{"compound": "amorphous InGaZnO4 cooled from the melt at 3 K/ps", "system": "O atom (bonded to 3 In; to 4 In without the defect; 3.45 Å from the defect) at interstitial H (charge -1; as a hydroxyl; nearest metals Ga at 2.3 Å, Zn at 2.5 Å, Zn at 2.6 Å, In at 3.0 Å and Zn at 3.1 Å)", "method": "LAK on r2SCAN geometries", "remark": "such values missed their lab check; a learned potential made the glass; it may ionize in a larger cell; metals trap two of the electrons, and in HSE06 such forms are almost never as stable as charge +1", "¹⁷O quadrupolar coupling constant C_Q [MHz]": 5.00}